First-principles data

rhombohedral RhFeCa<sub>3</sub>O<sub>6</sub> (R-3c, No. 167) was studied in r2SCAN+U, where its E<sub>f</sub> equals -2.45 eV atom⁻¹. Within r2SCAN, SrLa3SbSe4 (R3) is found to have an E<sub>f</sub> of -2.11 eV atom⁻¹. Within HSE06, orthorhombic Sn<sub>4</sub>O<sub>5</sub>F<sub>6</sub> (Cmmm, No. 65) is found to have an E<sub>f</sub> of -1.94 eV atom⁻¹. Within r2SCAN+U+rVV10, tetragonal Co<sub>2</sub>Sb<sub>2</sub>O<sub>5</sub> (I4<sub>1</sub>/a, No. 88) is found to have an E<sub>f</sub> of -1.30 eV atom⁻¹. Within r2SCAN, PtSiO4 (P-1) is found to have an E<sub>f</sub> of -1.78 eV atom⁻¹. Within r2SCAN, trigonal ZrGa<sub>2</sub>ZnN<sub>4</sub> (P3m1, No. 156) (without spin polarization) is found to have an E<sub>f</sub> of -0.84 eV atom⁻¹. Within r2SCAN, trigonal WVN<sub>3</sub> (P3m1, No. 156) is found to have an E<sub>f</sub> of -0.71 eV atom⁻¹. Within r2SCAN, RbCd2MnO4(OH)4 (P-1) is found to have an E<sub>f</sub> of -1.28 eV atom⁻¹. Within r2SCAN+rVV10, Ti2VMoTe5 (P-1) is found to have an E<sub>f</sub> of -0.63 eV atom⁻¹. Within r2SCAN, monoclinic Sc<sub>6</sub>Ge (C2/m, No. 12) is found to have an E<sub>f</sub> of -0.28 eV atom⁻¹. hexagonal Mn<sub>3</sub>WTaSi (P6<sub>3</sub>mc, No. 186) was studied in r2SCAN, where its E<sub>f</sub> equals -0.25 eV atom⁻¹. Within r2SCAN+rVV10, monoclinic Bi<sub>3</sub>Pd<sub>3</sub>Y (Cm, No. 8) is found to have an E<sub>f</sub> of -0.55 eV atom⁻¹. Within r2SCAN+U, triclinic Mn<sub>4</sub>O<sub>8</sub>H<sub>3</sub> (P-1, No. 2) is found to have an E<sub>f</sub> of -1.69 eV atom⁻¹. Within r2SCAN+rVV10, triclinic SnGaAg<sub>3</sub>O<sub>5</sub> (P-1, No. 2) is found to have an E<sub>f</sub> of -1.19 eV atom⁻¹. TiMn7Ni8As8 (F-43m) was studied in r2SCAN, where its E<sub>f</sub> equals -0.47 eV atom⁻¹. Within HSE06, trigonal Sn<sub>4</sub>Hf<sub>3</sub>Ni<sub>4</sub>Ac<sub>4</sub>F<sub>8</sub> (P-3m1, No. 164) is found to have an E<sub>f</sub> of -2.36 eV atom⁻¹. Within r2SCAN, ZnInGeN3 (Cc) is found to have an E<sub>f</sub> of -0.23 eV atom⁻¹. Within r2SCAN, Ta4Si3 (I4/mcm) is found to have an E<sub>f</sub> of -0.56 eV atom⁻¹. triclinic InCu<sub>2</sub>LaO<sub>5</sub> (P-1, No. 2) was studied in r2SCAN, where its E<sub>f</sub> equals -1.84 eV atom⁻¹. Within r2SCAN+rVV10, hexagonal Bi<sub>5</sub>Rh<sub>4</sub>Ni (P-6m2, No. 187) is found to have an E<sub>f</sub> of -0.16 eV atom⁻¹. CoRhBi (P4/nmm) was studied in r2SCAN+rVV10, where its E<sub>f</sub> equals 0.14 eV atom⁻¹. Within r2SCAN, Ba2Cl3F13 (P1) is found to have an E<sub>f</sub> of -1.82 eV atom⁻¹. As measured, MgAl2O4 (spinel, Fd-3m) has a formation enthalpy of -2299.1 kJ/mol (298.15 K, about 15% inversion). Within r2SCAN, orthorhombic MgAl<sub>2</sub>O<sub>4</sub> (magnesium aluminum oxide) (Cmmm, No. 65) is found to have an E<sub>f</sub> of -3.13 eV atom⁻¹. Mo26Si (Im-3m) (no spin) was studied in r2SCAN, where its E<sub>f</sub> equals -0.02 eV atom⁻¹. trigonal Co<sub>9</sub>Ta<sub>2</sub>Si (P-3m1, No. 164) was studied in r2SCAN, where its E<sub>f</sub> equals -0.07 eV atom⁻¹. PtAlNbO6 (P1) was studied in r2SCAN, where its E<sub>f</sub> equals -2.22 eV atom⁻¹. Within r2SCAN, YFe3Al2 (P6/mmm) is found to have an E<sub>f</sub> of -0.23 eV atom⁻¹. orthorhombic TaY<sub>2</sub>S<sub>5</sub> (Pnnm, No. 58) was studied in r2SCAN+rVV10, where its E<sub>f</sub> equals -1.88 eV atom⁻¹. orthorhombic ScGeNbO<sub>6</sub> (Pbcn, No. 60) was studied in r2SCAN, where its E<sub>f</sub> equals -2.79 eV atom⁻¹. Within r2SCAN+rVV10, triclinic MoGe<sub>3</sub>P<sub>5</sub> (P-1, No. 2) is found to have an E<sub>f</sub> of -0.08 eV atom⁻¹. Within r2SCAN, La2Co3Ru (C2/m) is found to have an E<sub>f</sub> of -0.01 eV atom⁻¹. Within r2SCAN, monoclinic ScSi<sub>3</sub>N<sub>5</sub> (P2<sub>1</sub>/m, No. 11) is found to have an E<sub>f</sub> of -1.41 eV atom⁻¹.